Calculated properties

According to r2SCAN+rVV10, amorphous Ge49Se40Te11 (remark: a learned potential made the glass; this method failed its lab check; its conductivities tend to be low) has a κ$_{AF}$ at 300 K of 0.193 W/m-K and a thermal diffusivity coefficient at 300 K of 0.133 mm²/s.

At the r2SCAN+rVV10 level, amorphous Zr64Hf36 oxide (remark: a learned potential made the glass; this method failed its lab check; its conductivities tend to be low) shows a κ$_{AF}$ at 300 K of 0.949 W/m-K and a thermal diffusivity coefficient at 300 K of 0.373 mm²/s.

According to r2SCAN+rVV10, Ge–Sb–S glass (8 at.% Ge, 26 at.% Sb and 66 at.% S) (remark: a learned potential made the glass; this method failed its lab check; its conductivities tend to be low) has a κ$_{AF}$ at 300 K of 0.181 W/m-K and a thermal diffusivity coefficient at 300 K of 0.132 mm²/s.

According to r2SCAN+rVV10, Si$_{0.443}$C$_{0.139}$N$_{0.418}$:H glass (21 at.% H, 2.658 g/cm3) (remark: a learned potential made the glass; this method failed its lab check; its conductivities tend to be low) has a κ$_{AF}$ at 300 K of 1.15 W/m-K and a thermal diffusivity coefficient at 300 K of 0.558 mm²/s.

According to r2SCAN+rVV10, Si-O-N glass (N/(N+O) = 0.14) (remark: a learned potential made the glass; the cells have voids; this method failed its lab check; its conductivities tend to be low) has a κ$_{AF}$ at 300 K of 0.982 W/m-K and a thermal diffusivity coefficient at 300 K of 0.573 mm²/s.

According to r2SCAN+rVV10, aluminum lanthanum oxide glass (La/(Al+La) = 0.28) (remark: a learned potential made the glass; this method failed its lab check; its conductivities tend to be low) has a κ$_{AF}$ at 300 K of 0.967 W/m-K and a thermal diffusivity coefficient at 300 K of 0.426 mm²/s.

According to r2SCAN+rVV10, amorphous Ag15Se60Te25 (remark: a learned potential made the glass; this method failed its lab check; its conductivities tend to be low) has a κ$_{AF}$ at 300 K of 0.162 W/m-K and a thermal diffusivity coefficient at 300 K of 0.115 mm²/s.

According to r2SCAN+rVV10, LaBaO$_x$ glass (La:Ba = 66:34) (remark: a learned potential made the glass; this method failed its lab check; its conductivities tend to be low) has a κ$_{AF}$ at 300 K of 0.607 W/m-K and a thermal diffusivity coefficient at 300 K of 0.328 mm²/s.